DFT results

According to DFT (r2SCAN), a Zn atom (bonded to 4 O; 3.84 Å from the defect) at an O vacancy (charge 0; the missing O was bonded to 1 Ga and 2 Zn; nearest metals Zn at 1.6 Å, Zn at 1.6 Å, Ga at 2.4 Å, Zn at 2.7 Å and Zn at 2.8 Å) in amorphous Ga-Zn oxide (Ga:Zn = 1:5) (remark: not checked against measurements; a learned potential made the glass; with the core hole its sign may differ) has an initial-state chemical shift of the Zn 1s binding energy from its mean in the defect-free film of -0.12 eV and an initial-state Zn 1s core-level shift (CLS) from the same atom's binding energy in the pristine structure of 0.10 eV.
At the harmonic transition-state theory on r2SCAN+rVV10//rev-vdW-DF2 level, dissociation of adsorbed Si3H8 into adsorbed SiH3SiH2 and SiH3 on the Si-terminated (111) surface of C54 TiSi2 carrying 10.3 CH3 per nm² (1.36 nm² surface supercell) (remark: the same calculation in rev-vdW-DF2 missed its lab check on clean surfaces' barriers; the surface itself rearranges; it may split as it lands; the layer has a lower arrangement that the search missed; may include a further rebuilding of the surface; only an estimate, as no saddle converged) shows a log10(k1/s⁻¹), forward step, T = 200 °C of -19.4, a log10(k1/s⁻¹), forward step, T = 300 °C of -13.7 and a log10(k1/s⁻¹), forward step, T = 400 °C of -9.7.
At the RPBE//r2SCAN+rVV10 level, the reaction O-H* + O-Ni(iPr-amd)* → (O)2Ni* + HiPr-amd (later ligand exchange; following O-H* + Ni(iPr-amd)2 → O-Ni(iPr-amd)* + HiPr-amd; the grafted Ni is bonded to one O of the surface; iPr-amd = N,N'-diisopropylacetamidinato) on OH-terminated amorphous SiO2 (4.1 OH/nm²) (surface cell area 1.45 nm²) (remark: r2SCAN+rVV10 missed its lab check on barriers; may be largely strain; one patch of a glass that a learned potential made) shows an activation energy barrier (Ea) of 0.59 eV, a reverse reaction barrier relative to the adsorbed product state of 0.66 eV and an overall kinetic barrier for reaction and desorption (largest cumulative climb between any state and a later one) of 0.95 eV.
At the r2SCAN on HSE06 geometries level, interstitial Pt in alpha-Al2O3 in R-3c (charge +1, spin 1/2, about C1 symmetry, nucleus: O with 3 Al at 1.84 to 2.06 Å and 1 Pt at 2.05 Å, 2.05 Å from the atom with the most spin) shows an e²qQ/h for ¹⁷O of -3.35 MHz and a Voronoi atomic spin population ρ of 0.098 electrons.